{"formula": "C2H6AlCl3Se", "sg": "Pbcm", "xc": "r²SCAN+rVV10", "m*_DOS (electrons) [m_e]": 1.9, "conduction band effective density of states N_c at room temperature [cm^-3]": 6.7e+19, "ΔE to next CB [eV]": 0.00, "m_h* [m_e]": 2.6, "density of states effective mass of holes [m_e]": 3.7, "valence-band effective DOS at room temperature [cm^-3]": 1.8e+20}
{"formula": "Sr2PdAu4Sn3", "sg": "P-4m2", "xc": "r2SCAN", "Sn 5p electron count per atom (filled states)": 3.2, "centroid of the occupied Sn 5p PDOS (E_F = 0) [eV]": -2.98}
{"formula": "BaCa7Mg5", "sg": "Imm2", "xc": "r2SCAN", "K_0 [GPa]": 22}
{"formula": "AlSnO3", "sg": "P-31m", "xc": "r2SCAN", "r2SCAN-calculated gap in the absence of spin-orbit effects [eV]": 2.64}